DFT results

alpha-cristobalite SiO2 (101) surface carrying 4.9 × 10¹⁴ single silanols/cm², band of the bend of OH bonded to Hf and In (one mode per cell) at the reacting site after the step Hf-O-H* + InMe3 → Hf-O-InMe2* + CH4 (earlier: HfCl4 binds at O-H and loses Cl as HCl, then H2O replaces the grafted group's Cl with OH, releasing HCl (three times)), 1.6 nm² cell / rev-vdW-DF2 (remark: not checked against measurements; the product may have lower forms) / IR intensity per cell with the field normal to the surface: 0.4 km/mol
pristine W(110), band of the skeletal bend at C bonded to two C, N and two W (mixed with the skeletal bend at CH bonded to two C and two W; skeletal bend at CH bonded to two C and W; the highest in wavenumber of 3 such; one mode per cell) at the reacting site after the step aniline → NHPh* + H* (aniline dissociates at a bond to H), 1.1 nm² cell / rev-vdW-DF2 (remark: not checked against measurements; the product may have lower forms) / IR intensity per cell with the field normal to the surface: 0.1 km/mol
(0001)-oriented α-Al2O3 with a hydroxylated surface (15.3 bridging OH sites/nm²), band of the skeletal bend at CH bonded to two C (mixed with the C-C stretch of CH bonded to two C; bend of CH bonded to two C; the highest in wavenumber of 4 such; one mode per cell) at the reacting site after the step O-H* + SiPh(OMe)3 → O-SiPh(OMe)2* + MeOH, 1.4 nm² cell / rev-vdW-DF2 (remark: not checked against measurements; the product may have lower forms) / IR intensity per cell with the field normal to the surface: 0.7 km/mol
pristine Ru(0001), band of the skeletal bend at C bonded to O and W (mixed with the skeletal bend at C bonded to O, two Ru and W; skeletal bend at W bonded to five C and four Ru; the lower in wavenumber of 2 such; 2 modes per cell) at the reacting site after the step W(CO)6 → W(CO)5* + CO*, 1.0 nm² cell / rev-vdW-DF2 (remark: not checked against measurements; the product may have lower forms) / IR intensity per cell with the field normal to the surface: 1.9 km/mol
otherwise clean Si(111)-2×2 with adatoms, band of the Ge-H stretch of GeH bonded to three Si (one mode per cell) at the reacting site before the step H* + H* → H2(g) (at an adatom and the nearest rest atom (Si-H and Ge-H)), 1.5 nm² cell / DFT (PBEsol) (remark: not checked against measurements) / IR intensity per cell with the field normal to the surface: 9.5 km/mol
AlN(10-10) with 1 ML NH2 atop surface Al and 1 ML H atop surface N (one per site), band of the torsion of CH3 bonded to N (mixed with the skeletal bend at Hf bonded to five N; rock of CH3 bonded to N; one mode per cell) at the reacting site after the step N-H* + Hf(NMe2)4 → N-Hf(NMe2)3* + HNMe2, 0.9 nm² cell / r2SCAN+rVV10 (remark: not checked against measurements; noisy force constants; the product may have lower forms; less sure, as it couples to atoms that were held) / IR intensity per cell with the field normal to the surface: 3.1 km/mol
a-InGaZnO4 (6.9 OH/nm²), band of the bend of OH bonded to Ga (the lower in wavenumber of 2 such; one mode per cell) at the reacting site before the step O-HfCl3* + H2O → O-HfCl2(OH)* + HCl (earlier: HfCl4 binds at O-H and loses Cl as HCl), 1.2 nm² cell / DFT (PBEsol) (remark: not checked against measurements; one small patch, and a learned potential made the glass; other bonds also changed, which the equation doesn't show) / IR intensity per cell with the field normal to the surface: 14 km/mol
pristine Mo(110), band of the symmetric C-H stretch of CH3 bonded to Al (one mode per cell) at the reacting site after the step AlHMe2 → AlMe2* + H*, 1.1 nm² cell / rev-vdW-DF2 (remark: not checked against measurements; the product may have lower forms) / IR intensity per cell with the field normal to the surface: 6.6 km/mol
pristine Ir(111), band of the C-C stretch of CH3 bonded to C (2 modes per cell) at the reacting site after the step ZnEt2 → ZnEt* + Et*, 1.0 nm² cell / r2SCAN+rVV10 (remark: not checked against measurements; noisy force constants; the product may have lower forms) / IR intensity per cell with the field normal to the surface: 6.0 km/mol
β-Si3N4(0001) surface terminated with 6.0 NH2 and 6.0 NH per nm², band of the bend of CH bonded to two C (the 6th highest in wavenumber of 9 such; one mode per cell) at the reacting site after the step N-H* + SiPh(OMe)3 → N-SiPh(OMe)2* + MeOH, 1.5 nm² cell / r2SCAN+rVV10 (remark: not checked against measurements; the product may have lower forms) / IR intensity per cell with the field normal to the surface: 0.2 km/mol
bare GaN(10-10), band of the rock of CH3 bonded to Si (the highest in wavenumber of 3 such; 3 modes per cell) at the reacting site after the step SiMe3(NMe2) → SiMe3* + NMe2*, 1.0 nm² cell / r2SCAN+rVV10 (remark: not checked against measurements; the product may have lower forms) / IR intensity per cell with the field normal to the surface: 55 km/mol
hydroxylated m-HfO2(-111) with 2.3 terminal and 2.3 bridging OH groups per nm², band of the O-H stretch of hydrogen-bonded OH bonded to two Hf (3 modes per cell) at the reacting site before the step O-H* + TaCl5 → O-TaCl4* + HCl, 1.3 nm² cell / DFT (PBEsol) (remark: not checked against measurements) / IR intensity per cell with the field normal to the surface: 140 km/mol